{"compound": "amorphous SiO₂ surface model (OH coverage = 4.1 nm⁻²)", "system": "band of the Si-O stretch of OH bonded to Si (mixed with the motion of the slab's own bonds; 4 modes per cell) at the reacting site before the step O-H* + Hf(NEtMe)4 → O-Hf(NEtMe)3* + HNEtMe, 1.5 nm² supercell", "method": "r2SCAN+rVV10", "remark": "such values missed their lab check in r2SCAN+rVV10; one small patch, and a learned potential made the glass", "intensity-weighted ⟨ν̃_harm⟩ [cm^-1]": 964, "harmonic wavenumber ν̃ of the deuterated analogue (D instead of H) [cm^-1]": 918}
{"compound": "Si(100)-(2×1), with one H on each dimer atom", "system": "band of the bend of CH bonded to two C and Ru (the 5th highest in wavenumber of 6 such; 2 modes per cell) at the reacting site after the step Si-H* + RuCp2 → Si-Ru(C5H5)* + CpH, 1.2 nm² cell", "method": "r2SCAN+rVV10", "remark": "the product may have lower forms", "intensity-weighted ⟨ν̃_harm⟩ [cm^-1]": 913}